Computed values

AsCNbTi (space group P6_3mc, no. 186), neutral native arsenic interstitial, 32-atom host supercell, chemical potentials taken from the elemental phases by GAM (remark: doubtful: it includes the strain energy of another functional's geometry) → energy of formation 4.64 eV
spinel FeS4Yb2, neutral iron vacancy, 28-atom host supercell, chemical potentials taken from the elemental phases by DFT-r2SCAN (remark: doubtful: it includes the strain energy of another functional's geometry) → energy of formation 0.65 eV
MgRh6Si4 (space group P-6m2, no. 187), neutral silicon-on-rhodium antisite (5-fold site), 33-atom host supercell, chemical potentials taken from the elemental phases by DFT-r2SCAN → energy of formation 1.45 eV
Au7AgGa2Sb2 (space group I4/mmm), neutral C interstitial, 24-atom cell, from the pure elements by DFT-r2SCAN → energy of formation 3.04 eV